In2CuTiS4 (Amm2), in the In2CuMnS4 lattice
functional: PBEsol+DMFT
largest long-lived d-shell local moment in the paramagnetic state: 0.502 Bohr magnetons
largest instantaneous d-electron local moment: 1.579 Bohr magnetons
m*/m_band: 1.365

RuCo4NiPt2 (R-3m)
functional: PBEsol+DMFT
largest long-lived d-shell local moment in the paramagnetic state: 1.644 Bohr magnetons
largest instantaneous d-electron local moment: 1.917 Bohr magnetons
m*/m_band: 5.476

MnRhCoGe (F-43m), uniaxial strain ε = -2% along [111]
functional: PBEsol+DMFT
largest long-lived d-shell local moment in the paramagnetic state: 3.627 Bohr magnetons
largest instantaneous d-electron local moment: 3.769 Bohr magnetons

Nb3Cr3C2N4 (P3m1)
functional: PBEsol+DMFT
largest long-lived d-shell local moment in the paramagnetic state: 2.745 Bohr magnetons
largest instantaneous d-electron local moment: 3.004 Bohr magnetons

Au2CoSn (F-43m)
functional: PBEsol+DMFT
largest long-lived d-shell local moment in the paramagnetic state: 0.979 Bohr magnetons
largest instantaneous d-electron local moment: 1.576 Bohr magnetons
m*/m_band: 2.623

Ni3Cd (I4/mmm), in the Ni3Zn lattice
functional: PBEsol+DMFT
largest long-lived d-shell local moment in the paramagnetic state: 0.194 Bohr magnetons
largest instantaneous d-electron local moment: 0.966 Bohr magnetons
m*/m_band: 1.857

Mn4Co3Ni (P4/mmm)
functional: PBEsol+DMFT
largest long-lived d-shell local moment in the paramagnetic state: 3.367 Bohr magnetons
largest instantaneous d-electron local moment: 3.562 Bohr magnetons

Ti6Bi2O (C2/m)
functional: PBEsol+DMFT
largest long-lived d-shell local moment in the paramagnetic state: 0.254 Bohr magnetons
largest instantaneous d-electron local moment: 1.713 Bohr magnetons
m*/m_band: 1.357